Computed values

Al2 As2 Ga1 P1 in Immm, (001) facet, d_slab = 17.0 Å
functional: HSE06 hybrid DFT
work function: 4.70 eV

Al4 Cu1 Ni2 Pt1 in P4mm, (110) facet, d_slab = 6.2 Å
functional: GGA-PBEsol
work function: 4.81 eV

Au2 Ba1 In1 Sn1 in P4/nmm, (110) facet, d_slab = 4.9 Å
functional: HSE06 hybrid DFT
work function: 3.33 eV

Nb11Mo in Cmmm, (010) surface, 13.8 Å film
functional: HSE06 hybrid DFT
work function: 4.66 eV